Calculated properties

Compound & Space group & System & Method & Remark & Result \\
\hline
amorphous-phase GeSe2 & - & reaction Ge-Se + HBr → Ge-Br + H-Se of one molecule with one Ge-Se bond, for cleavage of one 2.39 Å bond selected for a low transition-state energy, where the attacked Ge has 4 Se neighbors and the departing Se has 2 Ge neighbors, with an Ge–Se–Ge angle of 103° & r²SCAN+rVV10 & not checked against measurements; a learned potential made the glass; counted from a lower form of the glass & pre-reaction complex (PRC) formation energy from the free gas molecule and the empty glass host -0.33 eV \\
gaseous LaH(NEtMe)2 & - & name: bis(ethylmethylamido)hydridolanthanum & ωB97X-D3(BJ) & - & La–H distance (center to ligand) 2.191 Å; minimum center–ligand bond length r(La–N) 2.281 Å; maximum centre-to-ligand La–N distance 2.287 Å; H–La–N angle 117 °; angle N-La-N 126 ° \\
MgZnO2 (Pmc21) with Mo on 12.5% of the Zn sites (2.6×10²¹ cm⁻³) & - & ordered alloy, periodic array of neutral dopants, at the undoped r2SCAN lattice, site symmetry m, no spin-orbit coupling & HSE06 on r²SCAN geometries & not checked against measurements; the host is distorted throughout the cell; another form is close in energy, and other methods may prefer it; the valence band edge is ill-defined & mean energy of the second-lowest majority-spin Mo d level in the conduction band above the valence band edge 6.41 eV; onset of the second-lowest majority-spin Mo d-derived conduction-band level above the VBM 5.42 eV; top of the second-lowest majority-spin Mo d level in the conduction band above the valence band edge 7.25 eV; occupation of the second-lowest majority-spin Mo d level in the CB 0.0 %; Mo weight of the second-lowest majority-spin Mo d level in the CB 38 % \\
bare W(110) & - & C atom (bonded to 2 H, C and Si) of intact adsorbed Si(nPr)Cl3, coverage 0.88 per nm² & PBEsol ΔSCF on r²SCAN+rVV10 geometries & its lab check passed, but had no case like this; at best metastable, as a reacted form is lower & C 1s core-level binding energy relative to E_F (calibrated against one experimental peak) 284.70 eV \\
rutile SnO2 & - & Mo replacing Sn (Mo_Sn), charge 0, spin 1, about C2h symmetry, nucleus: Mo with 6 O at 2.01 to 2.06 Å, part of the defect and with the most spin & PBEsol on HSE06 geometries & not checked against measurements; not a gapped ground state in this method & ⁹⁵Mo nuclear quadrupole coupling constant 6.97 MHz \\
one Sr atom on free-standing monolayer 1H-MoS2 with O substituting both S atoms of one column & - & adatom at its binding site & r²SCAN+rVV10 & - & Q_B(Sr) 1.64 e; closest Sr–O distance 2.22 Å; closest Sr–S distance 2.88 Å; closest Sr–Mo distance 3.52 Å \\
zinc-blende BP & F-43m, #216 & Pd replacing B (Pd_B), under the most favourable growth conditions for the dopant, Δμ_Pd = -0.52 eV and Δμ_B = -0.48 eV relative to the elemental phases & r²SCAN with HSE06 band edges & the defect may not keep this charge in a larger cell; an unsure finite-size correction; not checked against measurements & ΔE_f(q = +3) with the Fermi energy at the VBM 3.69 eV \\
SiO2 (amorphous, ordinary density, from bond switching) & - & reaction Si-O + HCl → Si-Cl + H-O of one molecule with one Si-O bond, post-reaction structure for a 1.61 Å scissile bond chosen as representative, where the attacked silicon had 4 O ligands and the leaving oxygen bound 2 Si at 146° to the bond & r²SCAN+rVV10 & the glass is a bond-switching model; the attacked bond doesn't fully break & Bader charge on Si at the site of attack 3.20 e; QTAIM charge of the leaving O atom -1.47 e; Bader charge of the chlorine from the molecule -0.74 e; partial charge (Bader) on the transferred H 0.66 e \\
gas-phase formation of WCl2F3 and HCl from WCl3F2 and HF by protonolysis & - & - & ωB97M-V//ωB97X-D3(BJ) & - & Eckart tunnelling factor κ at 100 °C for the highest TS 1; Eckart tunnelling factor κ at 200 °C for the highest TS 1; Eckart tunnelling factor κ at 300 °C for the highest TS 1; Eckart tunnelling factor κ at 400 °C for the highest TS 1 \\
bilayer of GaSe-type Ga2SSe (S-Ga-Ga-Se from the bottom) on HfS2 in AbC BaaB stacking & - & atomic planes listed from the bottom, A/B/C for anions, layers strained to share one in-plane unit cell & rev-vdW-DF2 & not checked against measurements & dipole potential step (upper vacuum relative to lower vacuum) 210.0 mV; interlayer shear mode of rigid layers 12.6 1/cm; LB mode frequency (rigid-layer approximation) 28.5 1/cm \\
layered hexagonal phase of AlN containing zinc at 16.7% and hafnium at 16.7% of the cation sites, constrained to stay flat & - & Al32Zn8Hf8N48 SQS supercell, one configuration, coherent with wurtzite (0001) at +1% biaxial strain & r²SCAN+rVV10 & - & cell volume divided by the number of cation sites 20.76 Å³; c/a lattice parameter ratio 1.402; σ_∥ (mean in-plane stress, tensile positive) -19.2 GPa \\
molybdenum thermal ALD on the Mo(111) surface by alternating Mo(C6H6)2 and H2O pulses & - & doses: 10 Pa for 2 s then 100 Pa for 10 s, with 5 s purges & a mean-field microkinetic model on r²SCAN+rVV10//rev-vdW-DF2 (worse than guessing on published processes) & this model missed its lab check; the model has no sink for the precursor's carbon, so any that stays limits growth; no sign that the precursor is stable; saturation is unsure, as dense layers rebuild the surface & ALD window upper limit (scan range 50–400 °C) 400 °C \\
bare monoclinic HfO2(001) & - & surface O atom (bonded to Hf, and to C of the adsorbate; 0.7 Å above the adsorbate-free surface's top heavy atom) beside reacted hexafluoroacetylacetone (enol) (split into C5HF6O2 (on Hf and O) and H (on O)), coverage 0.95 per nm² & r²SCAN ΔSCF on r²SCAN+rVV10 geometries & its lab check passed, but had no case like this; the surface is metastable, as it has a lower form; other products may be lower & O 1s core ionization energy (relative to the vacuum level of the surface with no adsorbate, calibrated using one experimental peak) 536.73 eV; O 1s CLS relative to the substrate component 0.69 eV; initial-state part of BE(O 1s) − BE(substrate O 1s) 0.00 eV; relaxation contribution to the O 1s chemical shift with respect to the substrate peak 0.69 eV \\
reaction Ru(C6H6)* → Ru(cyclo[CCHCHCHCHCH])* + H* on Ru(10-15) & - & - & harmonic transition-state theory on r²SCAN+rVV10//rev-vdW-DF2 & the same calculation in rev-vdW-DF2 missed its lab check on barriers; an adsorbate's ring lies on the surface, and has nearly left its metal; the barrier may be too low, as DFT didn't follow the whole path & log10(k_rev/s⁻¹) at 300 °C, per site at unit coverages 5.0 \\
cleavage of the Ga–P bond by H3PO4 in water for the Ga(OH)2(H2O)-PH2 cluster model of GaP & - & 4 added explicit waters, c(etchant) = 1 mol/L, via initial addition of the new group to the metal & ωB97M-V/SMD//B3LYP-D4 & this method missed its lab check; the metal has fewer neighbors than in many solids, so may react far more easily than its film; the metal may hold too few waters; ωB97M-V's barriers on metals are below measured ones & gas-phase electronic energy term in the Gibbs free energy barrier ΔG‡ at 25 °C 102.3 kJ mol⁻¹; contribution of implicit solvation to the free energy of activation at 25 °C -31.9 kJ mol⁻¹; ZPE part of the Gibbs barrier (25 °C) -7.8 kJ mol⁻¹; thermal contribution to the activation enthalpy (excluding zero-point energy) at 25 °C -1.6 kJ mol⁻¹; entropic contribution (−TΔS‡) to the Gibbs free energy of activation at 25 °C 5.0 kJ mol⁻¹ \\
gas-phase dissociative electron attachment e⁻ + B(CH2Ph)Cl2 → B(CH2Ph)Cl + Cl⁻ & - & - & CCSD(T)//ωB97X-D3(BJ) & not checked against measurements & minimum energy thermochemically required for the reaction at 0 K 1.67 eV \\
trigonal tungsten carbide (W2C) & P-31m, #162 & vacancy-mediated Li diffusion, substitutional on the W site, paired with V_W & DFT-r2SCAN & not checked against measurements; activation energies built on it missed their lab check & diffusion barrier along [001] 3.21 eV; upper bound on the 3D migration barrier 3.26 eV; highest saddle-point energy for solute jumps, relative to the most stable solute–vacancy pair 1.23 eV \\
transition state for diffusion of O into the TiN(100) surface & - & 1.4 O/nm², most stable subsurface site at depth ≤ 2.15 Å ↔ most stable site at depth 2.15–4.3 Å & rev-vdW-DF2 & - & maximum atomic displacement d_max in the host 0.63 Å; host deformation energy 3.04 eV \\
monoclinic Ga2O3 & - & vacancy–Mg complex (V_Ga–Mg_Ga), 4-fold O-coordinated Ga site (mean distance 1.84 Å) and 6-fold O-coordinated Ga site (mean distance 2.00 Å), total magnetic moment 2 μB for q = -2 and 1 μB for q = -3, metastable configuration for q = -3 & HISS & the pair isn't bound at some charges; its two charges lie on unlike sites; such barriers missed their lab check, and real ones can be far lower & classical electron-capture energy barrier from the crossing of the configuration-coordinate curves, initial charge -2 0.08 eV; activation barrier for capture of an electron at charge -2, Marcus model 0.08 eV \\
amorphous InGaO_x (In/Ga = 1/2) & - & O atom (neighbours Ga at 1.82 Å (which has 5 O), Ga at 1.97 Å (5 O), In at 2.09 Å (5 O)), undefected host, quenched structure no. 5, broadening width 1 eV, energies corrected to reproduce the experimental peak in ZnO & r²SCAN with a full core hole & such values missed their lab check; a learned potential made the glass & O K-edge absorption onset at a cross section of 0.25 Mb 531.75 eV; E_centroid (O K-edge XAS, 528–548 eV) 539.12 eV; photon energy of the 1st of 2 absorption maxima at the oxygen K edge 536.1 eV; energy of the 2nd of 2 peaks in the O K-edge XANES 538.8 eV \\
gaseous RuO3F & - & name: fluorotrioxoruthenium & binary-encounter-Bethe (BEB) theory on Hartree-Fock orbitals with an ωB97M-V threshold & not checked against measurements; its ionization threshold is unsure & Maxwellian electron-impact ionization rate coefficient at T_e = 2 eV 5.1e-17 m³/s; Maxwellian electron-impact ionization rate coefficient at T_e = 3 eV 5.6e-16 m³/s; Maxwellian electron-impact ionization rate coefficient at T_e = 5 eV 5.1e-15 m³/s \\
oxygen interstitial near the interface between monoclinic HfO2(001) and amorphous SiO2 & - & 0.3 Å into the monoclinic HfO2 from interface 2, bonded to 2 Si at charge +2, bonded to 2 Si at charge -2, Fermi level at the VBM of monoclinic HfO2, against O2 molecules & DFT-HSE06 & one site in one model; the defect moves or rebonds away from this site; not checked against measurements & E^f (q = +2) -1.61 eV; E^f (q = 0) 0.94 eV; E^f (q = -1) 3.73 eV; E^f (q = -2) 5.88 eV \\
hexagonal vanadium nitride (VN) & P-6m2, #187 & Ir in solid solution, rich limits from the elemental reference phases or the onset of spontaneous vacancy formation, neglecting secondary compound phases & DFT-r2SCAN & this method missed its lab check & equilibrium activation energy Q for diffusion via V vacancies in the V-rich limit, measured from its lowest-energy site 6.79 eV; equilibrium activation energy Q for diffusion via V vacancies in the N-rich limit, measured from its lowest-energy site 4.08 eV \\
reaction Rh(EtCp)(cod)* → Rh(cyclo[CCH2CH2CHCHCH2CH2CH])(EtCp)* + H* on Rh(211) & - & cod: 1,5-cyclooctadiene & harmonic transition-state theory on optB88-vdW//rev-vdW-DF2 & the same calculation in rev-vdW-DF2 missed its lab check on barriers; an adsorbate's ring lies on the surface, and has nearly left its metal & log₁₀ of the forward rate constant k_f (s⁻¹) at 200 °C 8.1; log₁₀ of the forward rate constant k_f (s⁻¹) at 300 °C 8.9; log₁₀ of the forward rate constant k_f (s⁻¹) at 400 °C 9.5; log10(k_rev/s⁻¹) at 300 °C, per site at unit coverages 3.4 \\